Computed values

Formula & Symmetry & Functional & Remark & ΔH$_f$ [eV/atom] \\
\hline
HfSiC$_2$ & Cm, No. 8 & DFT-LDA & - & -0.1 \\
Nb$_4$SeTe$_7$ & Pm, No. 6 & MACE-MPA-0 (machine-learned potential) & doubtful: it includes the strain energy of another functional's geometry & -0.5 \\
Ge3Pb2C3 & P3m1 & PET-OMat-S (machine-learned potential) & - & 0.5 \\
Zr$_3$Mg & Pm$\bar{3}$n, No. 223 & DFT-LDA & - & 0.1 \\
FeCo$_2$Pd & P4/mmm, No. 123 & PET-OMat-S (machine-learned potential) & - & 0.0 \\
Cd$_6$Se$_5$Te & R3, No. 146 & DFT (PBEsol) & - & -0.5 \\
Ni4N & Pm-3m & SevenNet-0 (machine-learned potential) & - & 0.1 \\
AgLiTe & Pnma, No. 62 & DFT (PBEsol) & - & -0.5 \\